Calculated properties

| crystal | space group | system | method | ionization energy [eV] |
|---|---|---|---|---|
| Si2GeN4 | P21/m | (010) surface, 7.4 Å film | DFT-LDA | 6.06 |